Crystal & System & Method & Remark & Result \\
\hline
MoOBr* → MoBr* + O* elementary reaction on Si-terminated Mo$_3$Si ((110) facet) with an O precoverage of 8.9 per nm² & supercell area of 1.35 nm² & optB88-vdW//rev-vdW-DF2 & the same calculation in rev-vdW-DF2 missed its lab check on clean surfaces' barriers; the surface itself rearranges; the layer rearranges into a lower form than its reference; the layer has a lower arrangement that the search missed; the layer rearranges into a higher form than its reference, and a lower one may exist & E$_a$ of the reverse step, with the products adsorbed apart as the reference 1.05 eV \\
reaction SiH2I2* → SiH2I* + I* on Si-terminated CoSi2(111) precovered with 2.7 Me-amd per nm² & 1.49 nm² cell, Me-amd: N,N'-dimethylacetamidinate & RPBE//rev-vdW-DF2 & the layer rearranges into a lower form than its reference; an adsorbed state may be short-lived; the layer has a lower arrangement that the search missed; the barrier may be too low, as DFT didn't follow the whole path & E$_a$ of the reverse step, with the products adsorbed apart as the reference 1.70 eV \\
reaction Al(dmap)(CH3)2* → Al(dmap)(CH3)* + CH3* on Al-terminated θ-CuAl2(001) precovered with 3.3 dmap per nm² & 1.83 nm² cell, dmap: 1-dimethylamino-2-propoxide & RPBE//rev-vdW-DF2 & the surface itself rearranges; the layer rearranges into a higher form than its reference, and a lower one may exist & E$_a$ of the reverse step, with the products adsorbed apart as the reference 2.49 eV; saddle-point energy with respect to the gaseous reactant 3.97 eV \\
reaction SiCl* + H* → HCl* + Si* on Ni-terminated δ-Ni2Si(100) (axes b < a < c) precovered with 15.3 Si per nm² & supercell area of 1.05 nm² & rev-vdW-DF2 & this method missed its lab check on clean surfaces' barriers; the barrier may be too high, as the path starts above the reactants' lowest state & E$_a$ of the reverse step, with the products adsorbed apart as the reference 0.48 eV \\
SiH$_3$CH$_3$* → CH$_3$* + SiH$_3$* on Cl-precovered (8.5 nm⁻²) Co/Si-terminated CoSi(100) & supercell area of 1.17 nm² & RPBE//rev-vdW-DF2 & the surface itself rearranges; the saddle has no imaginary mode on a rigid slab; the layer rearranges into a higher form than its reference, and a lower one may exist & E$_a$ of the reverse step, with the products adsorbed apart as the reference 1.39 eV \\
cleavage of SiH$_2$I$_2$* into SiHI$_2$* + H* on a tetragonal MoSi$_2$(112) slab terminated by Si and pre-covered by 4.0 PF$_3$ per nm² & supercell area of 1.24 nm² & RPBE//rev-vdW-DF2 & the surface itself rearranges; the layer rearranges into a lower form than its reference; an adsorbed state may be short-lived; the layer has a lower arrangement that the search missed; the search may have missed a lower arrangement of the layer; only an estimate, as no saddle converged & E$_a$ of the reverse step, with the products adsorbed apart as the reference 1.89 eV \\
*NH$_3$ → *NH$_2$ + *H on Rh(111) predosed with fluorine to 11.9 atoms nm⁻² & supercell area of 1.01 nm² & optB88-vdW//rev-vdW-DF2 & the same calculation in rev-vdW-DF2 missed its lab check on clean surfaces' barriers; the layer rearranges into a higher form than its reference, and a lower one may exist & E$_a$ of the reverse step, with the products adsorbed apart as the reference 0.43 eV \\
CH$_3$CH$_2$OH* → CH$_3$CHOH* + H* on Ru(0001) with 3.1 Me-amd per nm² & 1.59 nm² cell, Me-amd: N,N'-dimethylacetamidinate & RPBE//rev-vdW-DF2 & - & E$_a$ of the reverse step, with the products adsorbed apart as the reference 0.54 eV; saddle-point energy with respect to the gaseous reactant 2.43 eV \\
*CH$_3$CH$_2$OH → *CH$_3$CH$_2$O + *H on Mo(110) predosed with chlorine to 8.9 atoms nm⁻² & supercell area of 1.12 nm² & optB88-vdW//rev-vdW-DF2 & the same calculation in rev-vdW-DF2 missed its lab check on clean surfaces' barriers; the layer rearranges into a higher form than its reference, and a lower one may exist & E$_a$ of the reverse step, with the products adsorbed apart as the reference 1.35 eV \\
step H$_2$* + F* → HF* + H* on Ir(211) with a preadsorbed F coverage of 14.6 nm⁻² & supercell area of 1.09 nm² & optB88-vdW//rev-vdW-DF2 & the same calculation in rev-vdW-DF2 missed its lab check on clean surfaces' barriers; an adsorbed state may be short-lived; the layer rearranges into a lower form than its reference; the layer has a lower arrangement that the search missed; the layer rearranges into a higher form than its reference, and a lower one may exist & E$_a$ of the reverse step, with the products adsorbed apart as the reference 1.63 eV \\
the reaction SiH3Cl* → SiH3* + Cl* on Si-terminated TaSi2(10-12) precovered with 6.5 I per nm² & 1.53 nm² cell & r2SCAN+rVV10//rev-vdW-DF2 & the same calculation in rev-vdW-DF2 missed its lab check on clean surfaces' barriers; the surface itself rearranges; the layer rearranges into a higher form than its reference, and a lower one may exist; an adsorbed state may be short-lived; the barrier may be far too high, as the path may not begin at the reactant's lowest pose; the search may have missed a lower arrangement of the layer & E$_a$ of the reverse step, with the products adsorbed apart as the reference 0.87 eV \\
the reaction CH3C(CH3)CH3* → CH3C(CH2)CH3* + H* on Si-terminated tetragonal WSi2(112) precovered with 14.5 Si per nm² & 1.24 nm² cell & rev-vdW-DF2 & this method missed its lab check on clean surfaces' barriers; the surface itself rearranges; an adsorbed state may be short-lived; the layer rearranges into a lower form than its reference; the search may have missed a lower arrangement of the layer & E$_a$ of the reverse step, with the products adsorbed apart as the reference 2.34 eV \\